Task: estimate the r²SCAN+SOC result for Y<sub>3</sub>Ag<sub>3</sub>Al<sub>7</sub>Ge [#8] (short dopant–dopant distance).
Answer: mean density of states in a window of roughly ±0.4 eV centred on E<sub>F</sub> 0.367 states/eV per atom

Task: estimate the r²SCAN result for a (111)-oriented surface of Mn<sub>2</sub>Rh<sub>6</sub>B [#225] (slab thickness = 8.9 Å).
Answer: work function Φ 4.79 eV

Task: estimate the HSE06 result for the (100) surface of Ga2BN2P [Imm2] (6.4 Å film).
Answer: computed minimum direct band gap 2.739 eV

Q: What does PBEsol give for a neutral B vacancy defect (Vac<sub>B</sub>) (site 1 of 2) in Ba<sub>2</sub>YB<sub>2</sub>O<sub>6</sub>Cl [#11] (48 atoms per supercell, pure elements as reference)?
A: The defect formation enthalpy ΔH<sub>f</sub> is 9.19 eV.

Task: estimate the MVS result for Sc<sub>2</sub>Ru<sub>4</sub>GaAl [#123].
Answer: mean density of states in a window of roughly ±0.4 eV centred on E<sub>F</sub> 0.952 states/eV per atom

Task: estimate the PBEsol result for a (100)-oriented surface of BaScSn [#129] (slab thickness = 12.4 Å).
Answer: work function Φ 3.05 eV

Q: What does PBEsol give for the (010) facet of Na2US3 [C2/m] (d_slab = 5.9 Å)?
A: The magnetic moment per atom is 0.33 Bohr magnetons per atom.

Task: estimate the HSE06 result for substitutional Sn on the P site (Sn<sub>P</sub>) in LaPO<sub>4</sub> [#180] (substituted fraction x = 1/6).
Answer: total spin moment per cell 1 μB and maximum local spin moment 0.211 μB

Q: What does SCAN+rVV10 give for a neutral Zn vacancy defect (Vac<sub>Zn</sub>) (site 2 of 2) in MgCdZn<sub>6</sub>O<sub>8</sub> [#156] (32 atoms per supercell, pure elements as reference) (remark: doubtful: it includes the strain energy of another functional's geometry)?
A: The defect formation enthalpy ΔH<sub>f</sub> is 6.12 eV.

Q: What does r²SCAN+D3(BJ) give for substitutional P on the S site (P<sub>S</sub>) (site 2 of 4) in In<sub>3</sub>Ga<sub>5</sub>Se<sub>4</sub>S<sub>4</sub> [#1] (substituted fraction x = 1/8)?
A: The energy of substitution is 1.90 eV.

Task: estimate the r²SCAN result for Cu<sub>4</sub>Mg<sub>2</sub>SiGeSe<sub>7</sub>S [#6].
Answer: direction-averaged hole mass m<sub>h</sub> (harmonic mean) 0.395 m_0 and enthalpy of mixing ΔH<sub>mix</sub> from the Amm2 end members Cu<sub>4</sub>Mg<sub>2</sub>SiGeS<sub>8</sub> and Cu<sub>4</sub>Mg<sub>2</sub>SiGeSe<sub>8</sub> 0.765 meV per atom

Q: What does HSE06@PBE give for a (111)-oriented surface of antifluorite Mg<sub>2</sub>Ge [#225] (slab thickness = 11.0 Å)?
A: The E<sub>vac</sub> − E<sub>CBM</sub> is 2.56 eV.

Task: estimate the BLYP+D3 result for a (100)-oriented surface of HgZnSe<sub>2</sub> [#33] (slab thickness = 3.6 Å).
Answer: E<sub>vac</sub> − E<sub>CBM</sub> 3.62 eV

Q: What does r²SCAN give for substitutional Mn on the Cu site (Mn<sub>Cu</sub>) in Cu<sub>3</sub>AsS<sub>4</sub> [#215] (substituted fraction x = 1/12)?
A: The mean density of states in a window of roughly ±0.4 eV centred on E<sub>F</sub> is 0.313 states/eV per atom, the spin polarization near the Fermi level is 0.27 %, the total spin moment per cell is 4.733 μB and the maximum local spin moment is 4.178 μB.

Measurements on GaN (P63mc) find a work function of 4.1 eV.
Task: estimate the EV93 result for a (110)-oriented surface of rock-salt GaN [#225] (slab thickness = 7.5 Å).
Answer: work function Φ 4.06 eV

Q: What does PBEsol give for a neutral Sn vacancy defect (Vac<sub>Sn</sub>) in Zr<sub>2</sub>InSn [#123] (32 atoms per supercell, pure elements as reference)?
A: The defect formation enthalpy ΔH<sub>f</sub> is 2.61 eV.

Task: estimate the LDA result for substitutional Re on the W site (Re<sub>W</sub>) (next to 3 Mo, 4 Ta and 7 W) in Ta<sub>2</sub>W<sub>4</sub>Mo [#166] (substituted fraction x = 1/16) (remark: doubtful: it includes the strain energy of another functional's geometry).
Answer: energy of substitution -0.31 eV

Task: estimate the PBEsol result for Ti<sub>2</sub>Pd<sub>3</sub>Au<sub>4</sub> [#12].
Answer: mean density of states in a window of roughly ±0.4 eV centred on E<sub>F</sub> 0.499 states/eV per atom

Q: What does HSE12s give for substitutional In on the Pb site (In<sub>Pb</sub>) in Sc<sub>2</sub>Pd<sub>2</sub>Pb [#127] (substituted fraction x = 1/6)?
A: The mean density of states in a window of roughly ±0.4 eV centred on E<sub>F</sub> is 0.448 states/eV per atom.

Q: What does HSE03 give for a (001)-oriented surface of Nb<sub>2</sub>W [#139] (slab thickness = 4.9 Å)?
A: The computed E<sub>gap</sub> is 0.00 eV.

Q: What does r²SCAN+SOC give for a neutral Sn vacancy (next to 2 Ag, 1 Au and 3 Pd) in Pd2AuAgSn4 [P2/m] (32-atom cell)?
A: The mean density of states in a window of roughly ±0.4 eV centred on E<sub>F</sub> is 0.398 states/eV per atom.

Q: What does LDA give for a neutral C vacancy defect (Vac<sub>C</sub>) in Ti<sub>4</sub>CSb<sub>2</sub>P [#164] (32-atom supercell)?
A: The mean density of states in a window of roughly ±0.4 eV centred on E<sub>F</sub> is 0.678 states/eV per atom.

Task: estimate the r²SCAN result for the (100) surface of ZrPd7As2 [I4/mmm] (6.1 Å film).
Answer: mean density of states in a window of roughly ±0.2 eV centred on E<sub>F</sub> 0.585 states/eV per atom

Task: estimate the MS1 result for NbRhCo<sub>2</sub> [#123] (remark: doubtful: the cells may differ in a second way, such as a distortion that only some of them made, so their differences needn't come from the stated change).
Answer: mean density of states in a window of roughly ±0.4 eV centred on E<sub>F</sub> 0.625 states/eV per atom